According to transition-state theory on RPBE//r²SCAN+rVV10, the etch step *OH + *OH → *O + H2O(g) (H2O forming from OH and a neighbouring OH; once the site has reacted with 2 HF) on bare RuO2(110) (1.18 nm² cell) (remark: not checked against measurements; its electronic state is in doubt; r2SCAN+rVV10's magnetism here may be an artefact; the initial surface may have a lower form; the products lie above the transition state) has a log10 of the rate constant for crossing the barrier (in s⁻¹) at 25 °C of -14.9, a log10 of the rate constant for crossing the barrier (in s⁻¹) at 250 °C of -2.6 and a log10 of the rate constant for crossing the barrier (in s⁻¹) at 600 °C of 4.0.

According to PBEsol on HSE06 geometries, a Cu dopant on an Y site (Cu_Y) in bixbyite yttrium(III) oxide (charge +1, spin 1/2, on the Y site with 6 O at a mean 2.28 Å, about C1 symmetry, nucleus: Y with 6 O at 2.20 to 2.29 Å, 2.27 Å from the atom with the most spin) (remark: hardly checked against measurements for such a metal; the isotropic part lacks core polarization) has a ⁸⁹Y isotropic hyperfine coupling constant of 6.90 MHz and a ⁸⁹Y dipolar hyperfine coupling constant T (A∥ = A_iso + 2T) of 0.00 MHz.

At the HSE06 hybrid DFT level, Tc on Ga's site in wurtzite GaN (charge +2, spin 1, about C3v symmetry, nucleus: Tc with 4 N at 1.90 to 1.92 Å, part of the defect and with the most spin) (remark: transition-metal guests' couplings missed their lab check; the orbital term is left out, and may be large) shows a ⁹⁹Tc principal hyperfine coupling constant of smallest magnitude of -234 MHz, a principal value of A(⁹⁹Tc) second largest in magnitude of -266 MHz, a principal value of A(⁹⁹Tc) largest in magnitude of -266 MHz and a core-electron part of the hyperfine constant A_iso(⁹⁹Tc) of -71.5 MHz.

At the r2SCAN meta-GGA level, Al substituting for Ga at the Ga core of a 90° Shockley partial in cubic gallium(III) arsenide (GaAs) in F-43m, No. 216 (Burgers vector 1/6⟨112⟩, line along ⟨110⟩, glide plane (111), core structure: glide set, with the double-period reconstruction, one defect per 16.0 Å of line) shows a d_min(Al–X) in bulk, X = any neighboring atom, charge state 0 of 2.45 Å, a Löwdin atomic charge on Al in the bulk (q = 0) of 0.36 e and a bulk defect relaxation volume (q = 0) of 0.3 Å3.

According to G0W0@ωB97X-D3(BJ)//ωB97X-D3(BJ), gaseous Cu(nacnac)(CO) (name: carbonyl(N,N'-dimethyl-2,4-pentanediiminato)copper) (remark: not checked against measurements) has an EB of occupied level 1 (numbered from the HOMO, degenerate levels grouped) of 6.9 eV, an EB of occupied level 2 (numbered from the HOMO, degenerate levels grouped) of 7.9 eV, an EB of occupied level 3 (numbered from the HOMO, degenerate levels grouped) of 9.0 eV, an EB of occupied level 4 (numbered from the HOMO, degenerate levels grouped) of 9.1 eV, an EB of occupied level 5 (numbered from the HOMO, degenerate levels grouped) of 9.4 eV and an EB of occupied level 6 (numbered from the HOMO, degenerate levels grouped) of 9.8 eV.

According to HSE06 ΔSCF on r²SCAN geometries, an In atom (with a share of the trapped electrons; neighbours O at 2.09, 2.16 and 2.19 Å; nearest metal Zn at 2.71 Å; 2.82 Å from the defect) at an O vacancy holding one H (charge -1; as H on metal; the missing O was bonded to 1 Ga and 3 Zn; nearest metals Zn at 1.7 Å, Ga at 2.1 Å, Zn at 2.5 Å, Zn at 2.8 Å and In at 2.8 Å) in amorphous In-Ga-Zn-O (In:Ga:Zn = 2:1:2) (remark: not checked against measurements; a learned potential made the glass; it may ionize in a larger cell; metals trap two of the electrons, and in HSE06 such forms are almost never as stable as charge +1; without the cell's charged background, about 0.2 eV higher per unit of positive charge) has an In 3d BE shift vs. mean In BE of the defect-free film of -0.10 eV.

According to r2SCAN meta-GGA, the complex formed by substitutional S and substitutional S (S_C–S_C) in diamond (carbon) (q = -2) (remark: such values missed their lab check; one k-point can split like atoms by about 0.3 eV) has a C 1s BE(defective) − BE(pristine), initial state only, 2-atom mean for the lower-valued of 2 kinds of site at 2.8 Å from the defect centre of -2.60 eV, an initial-state ΔEB(C 1s) w.r.t. perfect crystal (one atom at r = 2.8 Å from defect center, higher-valued of 2 site types at this r) of -1.58 eV, an initial-state C 1s BE shift vs. pristine bulk (one atom, 3.2 Å from defect center) of -1.38 eV, an initial-state C 1s BE shift vs. pristine bulk (one atom, 3.3 Å from defect center) of -2.08 eV and an initial-state C 1s BE shift vs. pristine bulk (one atom, 4.3 Å from defect center) of -4.02 eV.

According to LAK on r²SCAN geometries, a Zn atom (bonded to 4 O; 3.45 Å from the defect) at an O vacancy holding one H (charge -1; as H on metal; the missing O was bonded to 1 Ga and 3 Zn; nearest metals Ga at 1.6 Å, Zn at 1.7 Å, Zn at 2.1 Å, Zn at 2.2 Å and Zn at 3.0 Å) in amorphous Ga-Zn mixed oxide with a molar Ga-to-Zn ratio of 1:5 (remark: such values missed their lab check; a learned potential made the glass; it may ionize in a larger cell; metals trap two of the electrons, and in HSE06 such forms are almost never as stable as charge +1) has a ⁶⁷Zn quadrupolar coupling constant C_Q of 21.2 MHz.

At the HSE06 on r²SCAN+rVV10 geometries level, a PtSe₂ monolayer on a polar CuGaP₂Se₆ monolayer (commensurate √3×√3/1×1 stack, 30° relative rotation, matching strain applied to the polar layer, its dipole moment directed towards PtSe₂, which faces its copper side) (remark: not checked against measurements) shows a valence band top relative to E_vac on the upper side, at the folded-zone Γ point of the supercell of -6.104 eV, a fraction of the VBM state localized on layer 1 from the bottom of 8 %, a fraction of the VBM state localized on layer 2 from the bottom of 92 %, a CBM energy vs. upper vacuum level (supercell Γ point) of -4.274 eV, a layer 1 contribution to the CBM (layers counted from the bottom) of 89 % and a layer 2 contribution to the CBM (layers counted from the bottom) of 11 %.

At the r²SCAN+rVV10 level, Mg/Hf co-substituted Al₀.₇₅Sc₀.₂₅N in the layered hexagonal phase, kept flat, with cation-site fractions of 8.33% and 8.33%, respectively (fully relaxed, single Al₂₈Sc₁₂Hf₄Mg₄N₄₈ SQS) (remark: not checked against measurements) shows a lattice constant a of 3.455 Å and a unit-cell parameter c of 4.322 Å.

According to harmonic transition-state theory on optB88-vdW//rev-vdW-DF2, H₂* → 2 H* on the (100) facet of RuAl, Al-terminated and precovered with 5.6 I per nm² (1.07 nm² surface supercell) (remark: the same calculation in rev-vdW-DF2 missed its lab check on clean surfaces' barriers) has a log10 of the backward rate constant in site⁻¹ s⁻¹ at 300 °C and unit coverages of 3.2 and a log10 of the reactive uptake coefficient at 300 °C, excluding site blocking by the layer of -9.7.

At the HSE06 ΔSCF on r²SCAN geometries level, the complex formed by a Mg dopant on a Si site and a N dopant on a C site (Mg_Si–N_C) in 4H-carborundum (4H polytype, charge -1, on the Si site with 4 C at 1.88 to 1.89 Å and the C site with 4 Si at 1.88 to 1.90 Å, atom: Si with 1 N at 1.82 Å and 3 C at 1.87 to 1.88 Å, 1.8 Å from the defect) (remark: such values missed their lab check; the frozen core may make Si's shifts 10 to 20% too large) shows a Si 2p binding energy shift with respect to the corresponding site in the pristine bulk of 0.26 eV and a Si 2p binding energy minus its site-averaged value in the defect-free lattice of 0.24 eV.

According to r²SCAN+rVV10, a surface Zr atom (bonded to 6 O, and to O of the adsorbate; 1.4 Å below the adsorbate-free surface's top heavy atom; one of 3 alike) beside intact adsorbed dicobalt hexacarbonyl tert-butylacetylene on bare monoclinic-phase ZrO₂ (-111) substrate (adsorbed at an areal density of 0.75/nm²) (remark: at best metastable, as a reacted form is lower) has a distance from Zr to its nearest bonded O neighbour of 2.09 Å, a Zr-O bond length (max) of 2.16 Å and a bond length between surface Zr and adsorbate O of 2.44 Å.

At the DD-PBE0 on HSE06 geometries level, a Zn dopant on a Sn site (Zn_Sn) in tetragonal rutile stannic oxide (charge 0, spin 1, about C2v symmetry, nucleus: O with 2 Sn at 2.03 Å and 1 Zn at 2.08 Å, 2.92 Å from the atom with the most spin, mean of 2 alike) (remark: a lower, rearranged state exists) shows an isotropic ¹⁷O HFCC of -2.28 MHz, an anisotropic part b of the ¹⁷O hyperfine interaction (A∥ = a_iso + 2b) of -1.96 MHz, a ¹⁷O nuclear quadrupole coupling e²Qq/h of 6.12 MHz and a site spin magnetisation (Voronoi-cell integration) of 0.029 electrons.

According to r²SCAN+rVV10, rock salt GaN with Li on 12.5% of the cation sites and Ti on 25% of the cation sites (stress-free, one quasi-random Ga30Ti12Li6N48 cell) has a Q_Bader(Ga), mean of 1.74 e, a Q_Bader(Li), mean of 0.89 e, a Q_Bader(Ti), mean of 2.09 e and a Q_Bader(N), mean of -1.72 e.

According to GGA-PBEsol, the band of the bend of OH bonded to Si (mixed with the Si-O stretch of OH bonded to Si; motion of the slab's own bonds; 4 modes per cell) at the reacting site before the step O-H* + HfCp2Cl2 → O-Hf(C5H5)2Cl* + HCl on α-cristobalite SiO₂(101) surface with 4.9 single silanol groups per nm² (1.6 nm² supercell) (remark: not checked against measurements) has an absolute IR intensity A per cell (E-field perpendicular to the surface) of 50 km/mol.